Calculated properties

| crystal | symmetry | method | result |
|---|---|---|---|
| Ho2Cu(SO4)2(TeO3)2 | P-1 | r2SCAN | elastic constant C24 -0.8 GPa; elastic constant C25 -5.8 GPa; elastic constant C26 -2.3 GPa; elastic constant C34 -0.4 GPa; elastic constant C35 -3.3 GPa; elastic constant C36 12.4 GPa |
| Sc2MgZrRh4 | R-3m, #166 | r2SCAN | zz component of the Sc electric-field-gradient tensor in its principal axis system 0.22 ×10²¹ V/m²; (V_xx − V_yy)/V_zz at the Sc site 0.00; magnitude of the Sc quadrupole coupling constant 1.16 MHz; maximum scandium nuclear quadrupole resonance (NQR) frequency 0.249 MHz; zz component of the Mg electric-field-gradient tensor in its principal axis system 0.06 ×10²¹ V/m²; (V_xx − V_yy)/V_zz at the Mg site 0.00 |
| NaRuP2O7 | C2 | r2SCAN | conduction-band effective mass 3.40 m0 |
| BaPd2Sn | P63/mmc, #194 | r2SCAN | rigidity modulus 23.7 GPa; Young's modulus 62.7 GPa; Poisson's ratio 0.32; density ρ 7.48 g cm⁻³; bulk modulus 56.6 GPa; universal elastic anisotropy index 1.3 |
| Li2SiAs2 | Ibam, #72 | r2SCAN | zz component of the Li electric-field-gradient tensor in its principal axis system 0.22 ×10²¹ V/m²; (V_xx − V_yy)/V_zz at the Li site 0.77; magnitude of the Li quadrupole coupling constant 0.211 MHz; maximum lithium nuclear quadrupole resonance (NQR) frequency 0.116 MHz; zz component of the Si electric-field-gradient tensor in its principal axis system 0.71 ×10²¹ V/m²; (V_xx − V_yy)/V_zz at the Si site 0.11 |
| Be2MnBr6 | Ibam, #72 | r2SCAN+U+rVV10 | E_form -1.13 eV per atom |
| La2GeSi | Cmc21, #36 | r2SCAN | CIELAB lightness 72; redness (a*) 1; CIELAB yellow-blue coordinate b* 2; chroma (C*_ab) 3 |
| V3MnIr4 | Cmmm | r2SCAN | minimum V–Ir interatomic distance 2.57 Å; minimum Mn–Ir interatomic distance 2.65 Å |